First-principles data

compound & symmetry & theory & result \\
\hline
hexagonal Dy₅Tl₃ & P6₃/mcm & DFT (r2SCAN) & states at the Fermi level per eV per atom of its element (Dy 5d) 1.07; states at the Fermi level per eV per atom of its element (Tl 6s) 0.019; states at the Fermi level per eV per atom of its element (Tl 6p) 0.93 \\
orthorhombic thallium tetrachlorogallate & Pnma & hybrid DFT (HSE06) & computed band gap 5.4 eV \\